Calculated properties

Ga-Zn-O in the amorphous phase (Ga:Zn at. ratio 1:5), Zn atom (bonded to 4 O at 1.90 to 2.03 Å), pristine, quenched model 3
functional: r2SCAN with semicore states
remark: such values missed their lab check; a learned potential made the glass
⁶⁷Zn NQCC (C_Q): -21.2 MHz